At the r2SCAN level, ordered YTa<sub>0.5</sub>Nb<sub>0.5</sub>Sn in P-4m2 shows a density of states N(E) averaged over approximately E<sub>F</sub> ± 0.2 eV of 0.972 states/eV per atom.
At the r2SCAN level, MnTcF<sub>6</sub> in Fm-3m (spins alternating (111) planes) shows a maximum spin magnetic moment on a single atom of 4.543 μB.
According to SevenNet-l3i5 (machine-learned potential), SnCl2 in Fm-3m (remark: doubtful: it includes the strain energy of another functional's geometry) has an enthalpy of formation of -0.99 eV atom⁻¹. Experiment gives SnCl2 (phase not stated) a formation enthalpy of -325.1 kJ/mol, or -1.123 eV/atom (298 K, marked uncertain).
At the AM05 level, LaCdPb in P6<sub>3</sub>mc shows an enthalpy of formation of -0.43 eV atom⁻¹.